PBEsol ΔSCF on r2SCAN+rVV10 geometries gives a surface Hf atom (bonded to 6 O; 0.8 Å below the adsorbate-free surface's top heavy atom) beside intact adsorbed H2O2 on clean monoclinic HfO2(001) surface (coverage 0.95 per nm²) (remark: its lab check passed, but had no case like this; the surface is metastable, as it has a lower form; at best metastable, as a reacted form is lower; a bond of the surface opens; less sure for a transition metal in a compound) a Hf 4f7/2 BE shift from the substrate signal of -0.06 eV.